Computed values

With HISS, we obtain for ZnCu2GeTe4 (I-4, No. 82) ((110) in-plane biaxial strain of +0.5%) a volume of 27.3 Å³/atom. Calculations on rhombohedral perovskite AlLaO3 ((0001) in-plane biaxial strain of -3%) with SG4 (remark: without LO-TO splitting) yield a top optical phonon of 821 cm-1. With GGA-PBEsol, we obtain for InAlGa2P2Bi2 (Amm2, No. 38) a density of states within about 0.4 eV of the Fermi level of 0.120 states/eV per atom, a shear modulus (Hill average) of 25.64 GPa, a Young's modulus (Hill average) of 66.53 GPa, a highest zone-centre vibration of the computed cell of 351.4 cm⁻¹, an energy of mixing from InGa3P2Bi2 and InAl3P2Bi2 in the Amm2 structure of 2.102 meV/atom and a Poisson's ratio (Hill average) of 0.297. With r²SCAN, we obtain for AlScN2 (I41/amd, No. 141) ((001) in-plane biaxial strain of +0.75%) an energy relative to the unstrained cell of 1.244 meV/atom and a mean in-plane stress, positive in tension of 2.912 GPa. Calculations on Mg2CdTe3 (Cmc21) with r2SCAN+D3(BJ)-ATM yield an energy of formation of -0.87 eV/atom. With r2SCAN+rVV10, we obtain for paramontroseite VO2 (Pnma, No. 62) ((010) in-plane biaxial strain of -1.2%) a net moment of 0.33 μB/atom. Calculations on PbZnAg2Te4 (I-42m, No. 121) (pressure: 3 GPa) with PBEsol+D3(BJ) yield a density of states within about 0.2 eV of the Fermi level of 0.310 states/eV per atom. Calculations on Al4CuRh5 (P4/mmm, No. 123) with GGA-PBEsol yield a phonon-limited resistivity at 300 K of 8.7 μΩ cm.